Calculated properties

Crystal & Space group & Method & Remark & net spin moment [μ_B/atom] \\
\hline
Li₂MgCl₄ (lithium magnesium chloride) & Imma, No. 74 & r2SCAN+rVV10 & - & 0.00 \\
Sr₂Ge (distrontium germanide) & Pnma, No. 62 & HSE06+D3 & - & 0.00 \\
TaMoO5 & C2/c & r2SCAN+U+rVV10 & - & 0.00 \\
CaMg7Cd8Te8Se8 & P1 & HSEsol & - & 0.00 \\
Mg₃MoO₆ (magnesium molybdenum oxide) & R3, No. 146 & r2SCANh & - & 0.00 \\
Cu₇PS₆ & P2₁3, No. 198 & HSE06 hybrid DFT & - & 0.00 \\
BaTi2Ir2 & I4/mmm & r2SCAN meta-GGA & - & 0.00 \\
Er₂Sn₂O₇ (erbium stannate) & Fd3̄m, No. 227 & HSE06 hybrid DFT & 4f moments left out & 0.00 \\